Calculated properties

Formula	Case	Theory	Remark	Result
low-density a-InGaZnO4 (ρ = 5.53 g/cm³)	O atom (bonded to 4 In; 3.64 Å from the defect) at interstitial H (charge +1; as a hydroxyl; nearest metals Ga at 2.4 Å, Ga at 2.5 Å, In at 2.7 Å, Ga at 2.8 Å and In at 3.5 Å)	r2SCAN meta-GGA	not checked against measurements; a learned potential made the glass; without the cell's charged background, about 0.2 eV higher per unit of positive charge; with the core hole its sign may differ	initial-state O 1s binding-energy shift (relative to its element's mean in the defect-free film) 0.16 eV; initial-state O 1s binding-energy shift (relative to the same atom without the defect) 0.10 eV
lanthanum–gold neutral-atom pair in isolation	lowest electronic state found, classical scattering by the repulsive part of the potential, by centre-of-mass energy	scalar-relativistic r2SCAN	not checked against measurements	momentum-transfer cross section (at 100 eV) 5.66 Å²; momentum-transfer cross section (at 300 eV) 3.82 Å²; momentum-transfer cross section (at 1000 eV) 2.28 Å²; momentum-transfer cross section (at 3000 eV) 1.29 Å²
added Rb atom in a-SiO2	charge +1, mean over cells	r2SCAN meta-GGA	a learned potential made the glass	Bader charge of Rb (at the start of migration) 0.92 e; net spin moment (at the start of migration) 0 μB; distance from Rb to its nearest atom (at the start of migration) 2.94 Å; strain energy of the glass (at the start of migration) 0.23 eV
amorphous SiO2 with 4.1 OH per nm²	Mo(CO)6 adsorbed on a full inhibitor layer of pivalic acid (bound by tBuCOOH + OH* → C5H9O2* + H2O; 2.8 per nm²), less one molecule per cell,, 1.45 nm² cell	transition-state theory on HSE06-D3(BJ)//r2SCAN+rVV10	not checked against measurements; one patch of a glass that a learned potential made; the slab has a lower form; with estimated vibrations	Arrhenius activation energy of molecular desorption (250 °C) 0.63 eV; log10 of the rate constant of molecular desorption in s⁻¹ (150 °C) 8.9; log10 of the rate constant of molecular desorption in s⁻¹ (250 °C) 10.3; log10 of the rate constant of molecular desorption in s⁻¹ (350 °C) 11.3